First-principles data

| Formula | Space group | Method | Result |
|---|---|---|---|
| zircon-type tantalum orthoborate | - | HSE06 | net magnetic moment μ 0.00 μ_B/atom |
| tantalum oxide phosphate | No. 9 | r2SCAN | largest squared coupling factor of the longitudinal thickness mode 32.0 %; d_33,max 56.6 pC/N; maximum longitudinal piezoelectric stress coefficient 11.62 C/m2; largest thin-film transverse piezoelectric coefficient e31,f 6.27 C/m2; maximum longitudinal piezoelectric voltage coefficient 32.7 mV m/N; (e31,f²/ε)_max 30.0 GPa |